formula & symmetry & case & observed & functional & remark & surface energy [J/m²] \\
\hline
Cu2GaInO4 & P-3m1, trigonal & (11-20) face, 7.8 Å thick layer & - & SevenNet-l3i5 (machine-learned potential) & - & 0.66 \\
B2NP & P3m1 & (11-20) surface, 5.8 Å film & - & DFT (PBE) & doubtful: it includes the strain energy of another functional's geometry & -0.52 \\
Sr3P4 & Fdd2, orthorhombic & (010) face, 4.3 Å thick layer & - & DFT (PBEsol) & - & 0.61 \\
HfSnS4 & Imma, orthorhombic & (110) face, 7.7 Å thick layer & - & DFT (PBEsol) & - & 0.45 \\
NbV2Si6 & C222, orthorhombic & (001) face, 19.3 Å thick layer & - & PET-OMAD-S (machine-learned potential) & - & 2.19 \\
InAlPAs & R3m, rhombohedral & (11-20) face, 8.2 Å thick layer & - & PBEsol+D3 & doubtful: it includes the strain energy of another functional's geometry & 0.81 \\
Ti3MoN2 & Imm2, orthorhombic & (010) face, 6.2 Å thick layer & - & PET-MAD-S 1.6 (machine-learned potential) & - & 2.27 \\
L12 AuAg3 & - & (111) face, 9.4 Å thick layer & - & EAM (force field) & - & 0.94 \\
TiVSi4 & Amm2, orthorhombic & (010) face, 3.5 Å thick layer & - & PET-OMat-S (machine-learned potential) & - & 1.95 \\
NbMoN2 & P-6m2, hexagonal & (11-20) face, 7.4 Å thick layer & - & AM05 & doubtful: it includes the strain energy of another functional's geometry & 2.08 \\
rhombohedral lanthanum gallate & R-3c, rhombohedral & (11-20) face, 8.4 Å thick layer & - & MACE-MPA-0 (machine-learned potential) & - & 0.95 \\
HfTi2N3 & P-3m1, trigonal & (10-10) face, 7.9 Å thick layer & - & AM05 & doubtful: it includes the strain energy of another functional's geometry & 2.95 \\
γ''-iron mononitride & - & (110) face, 10.3 Å thick layer & - & MACE-MPA-0 (machine-learned potential) & - & 0.80 \\
Cs2SiF6 & Fm-3m & (110) surface, 9.4 Å film & - & MS2 & doubtful: it includes the strain energy of another functional's geometry & 0.17 \\
ordered Hf0.5Ti0.5Si2 & F222, orthorhombic & (110) face, 8.4 Å thick layer & - & DFT (PBEsol) & - & 2.40 \\
RuNiSi2 & P2_1, monoclinic & (100) face, 4.6 Å thick layer & - & r2SCAN meta-GGA & - & 2.51 \\
CoNiCu & P3m1, trigonal & (11-20) face, 6.2 Å thick layer & - & r2SCAN meta-GGA & doubtful: it includes the strain energy of another functional's geometry & 2.20 \\
In2GaAs3 & I-4m2, tetragonal & (100) face, 6.3 Å thick layer & - & PET-OMat-S (machine-learned potential) & - & 0.49 \\
trirutile magnesium tantalate & - & (001) face, 9.2 Å thick layer & - & DFT (PBE) & doubtful: it includes the strain energy of another functional's geometry & 1.86 \\
TaNbAsP & Imm2, orthorhombic & (010) face, 3.4 Å thick layer & - & MACE-MPA-0 (machine-learned potential) & - & 1.79 \\
body-centered cubic gold & - & (110) face, 11.7 Å thick layer & Au (fcc, Fm-3m): mean surface energy 1.4 J/m² & AM05 & doubtful: it includes the strain energy of another functional's geometry & 1.03 \\
delafossite copper indium oxide & - & (10-10) face, 4.8 Å thick layer & - & RPBE & doubtful: it includes the strain energy of another functional's geometry & 1.11 \\
NaCl-type tin monoselenide & - & (110) face, 10.5 Å thick layer & - & DFT (PBE) & doubtful: it includes the strain energy of another functional's geometry & 0.35 \\
Li2AgBr3 & C2/m, monoclinic & (010) face, 18.0 Å thick layer & - & PBE+D3 & - & 0.44 \\
Zn6TeS2Se3 & C2, monoclinic & (100) face, 11.9 Å thick layer & - & DFT (PBEsol) & - & 0.46 \\
ordered Sc0.5Al0.5N & P4/mmm, tetragonal & (110) face, 8.7 Å thick layer & - & rev-vdW-DF2 & doubtful: it includes the strain energy of another functional's geometry & 1.28 \\
δ-tungsten mononitride & P-6m2, hexagonal & (11-20) face, 10.0 Å thick layer & - & DFT-LDA & doubtful: it includes the strain energy of another functional's geometry & 2.33 \\
CoPdGeSi & P4mm, tetragonal & (110) face, 9.3 Å thick layer & - & MACE-MPA-0 (machine-learned potential) & - & 0.71 \\
nickel disilicide & Fm-3m, cubic & (110) face, 9.5 Å thick layer & - & DFT (PBE) & doubtful: it includes the strain energy of another functional's geometry & 1.07 \\
InGaAlAs3 & Imm2, orthorhombic & (010) face, 10.3 Å thick layer & - & PET-OMAD-S+D3(BJ) (machine-learned potential) & - & 0.91 \\
rock-salt scandium nitride & - & (110) face, 9.5 Å thick layer & - & RPBE & doubtful: it includes the strain energy of another functional's geometry & 2.57 \\
In2GaAs2Sb & Cm, monoclinic & (010) face, 6.4 Å thick layer & - & r2SCAN meta-GGA & - & 0.55 \\